Calculated properties

Within r2SCAN, CaAu₂ (Imma) (remark: not checked against measurements) is found to have a total Fermi surface area, summed over both spins of 19.4 Å⁻², a v_F (Fermi-surface average) of 9.19 ×10⁵ m/s and an electronic density of states at the Fermi energy, N(E_F) of 0.305 states/(eV atom).
Within r2SCAN, an In atom (bonded to 5 O; to 6 O without the defect; 2.45 Å from the defect) at an O vacancy holding two H (charge +2; as one H on metal and a hydroxyl; the missing O was bonded to 3 In and 1 Ga; nearest metals In at 2.1 Å, Ga at 2.2 Å, In at 2.2 Å, In at 2.5 Å and In at 3.4 Å) in amorphous oxide of In and Ga in the atomic ratio 3:1 (remark: such values missed their lab check, which had only other elements; a learned potential made the glass) is found to have a ¹¹⁵In quadrupole coupling C_Q (eQV_zz/h) of -245 MHz and an EFG asymmetry parameter η of 0.65.
*CH₃CH₂OH → *CH₃CH₂O + *H on N(CH₃)₂*-precovered Mo(110), 4.5 N(CH₃)₂* nm⁻² (in-plane cell area 1.12 nm²) was studied in RPBE//rev-vdW-DF2 (remark: the layer rearranges into a higher form than its reference, and a lower one may exist; the reactant is unbound in this method, so this means little), where its forward activation barrier from the adsorbed reactant equals 0.65 eV.
Within rev-vdW-DF2, the band of the bend of OH bonded to Ga and Mo (mixed with the Mo-Cl stretch of Cl bonded to Mo; the lower in wavenumber of 2 such; one mode per cell) at the reacting site after the step O-H* + MoO2Cl2 → O-MoO2Cl* + HCl on amorphous InGaZnO4 with 6.9 OH per nm² (1.2 nm² cell) (remark: not checked against measurements; one small patch, and a learned potential made the glass; the product may have lower forms; less sure, as it couples to atoms that were held) is found to have an out-of-plane IR intensity per cell of 0.7 km/mol.
Within harmonic transition-state theory on RPBE//rev-vdW-DF2, dissociation of adsorbed AlH(CH₃)₂ into Al(CH₃)₂* and H* on Al-terminated RuAl(100) bearing 1.9 PF₃ per nm² (in-plane cell area 1.07 nm²) (remark: it may split as it lands) is found to have a log10 of the forward rate coefficient in s⁻¹ at 200 °C of 4.9, a log10 of the forward rate coefficient in s⁻¹ at 300 °C of 6.4 and a log10 of the forward rate coefficient in s⁻¹ at 400 °C of 7.5.
Ru substituting for Zr in baddeleyite (ZrO₂) (charge -3, spin 1/2, about C1 symmetry, nucleus: Ru with 4 O at 1.98 to 2.13 Å and 2 Zr at 2.68 to 2.79 Å, part of the defect and with the most spin) was studied in DD-PBE0 on HSE06 geometries (remark: not checked against measurements; this charge is never the stable one), where its e²Qq/h for ¹⁰¹Ru equals 124 MHz.
Within harmonic transition-state theory on RPBE//rev-vdW-DF2, the bond scission of adsorbed SiHCl₂ that gives SiCl₂* and H* on rhodium (100) (remark: the saddle is mainly another motion than the bond's breaking) is found to have a log10 of the forward rate coefficient in s⁻¹ at 200 °C of 12.8, a log10 of the forward rate coefficient in s⁻¹ at 300 °C of 12.8, a log10 of the forward rate coefficient in s⁻¹ at 400 °C of 12.7 and a log₁₀(k_−1/s⁻¹), reverse step, per site with θ = 1 for each reacting adsorbate, T = 300 °C of 4.8.
A P interstitial in TiSi₂ (Fddd) (a further low-energy defect structure, host Si dislodged to an off-lattice position by P taking its site, 5 Ti and 6 Si around the P atom, which lies 0.00 Å from the closest ideal Si site) was studied in r2SCAN, where its shortest P-Ti interatomic distance equals 2.51 Å and its shortest P-Si interatomic distance equals 2.53 Å.
Within B3LYP-D4/C-PCM, the first transition state in the aqueous cleavage of the Si-H bond of SiH(CH3)2-H (a cluster model of hydrogen-rich SiC or SiCO) by OH⁻ (3 further explicit waters, etchant at 1 mol/L, associative path; at this point: Si-O forms) is found to have a length of the Si–H bond to the leaving group of 1.493 Å, an imaginary-mode frequency ν_i (magnitude) of 121 cm⁻¹, a Si···O distance for the bond being formed of 2.258 Å and an angle of the bond being formed to the leaving-group bond of 79 deg.
a bilayer of ZrSSe (S-Zr-Se from the bottom) on GaSe midway between AbbA BcA and AbbA CaB stacking (sites lettered from the bottom, anions in capitals, strained to a common lattice) was studied in rev-vdW-DF2 (remark: not checked against measurements), where its electrostatic potential difference (vacuum above minus vacuum below) equals -102.7 mV.
initially clean Cu(100) after adsorption of 15.8 S atoms per nm² (surface area of 1.01 nm² per cell) was studied in r2SCAN+rVV10 (remark: a rebuilt layer, which a real surface needn't reach; this method missed its lab check on level shifts), where its Φ equals 5.58 eV and its shift in work function (ΔΦ) caused by the surface modification equals 0.98 eV.
Within a mean-field microkinetic model on optB88-vdW//rev-vdW-DF2 (worse than guessing on published processes), thermal ALD of Ir on Ir(111) using sequential pulses of CpIr(C2H4)2, CH₃CH₂I and H₂ (doses: 10 Pa for 2 s then 100 Pa for 10 s then 100 Pa for 10 s, with 5 s purges) (remark: this model missed its lab check; the model has no sink for the precursor's carbon, so any that stays limits growth; no growth of Ir; that may be false, as this functional puts deposition too far uphill) is found to have a net growth per cycle of iridium at a deposition temperature of 100 °C of 0.00 atoms/nm².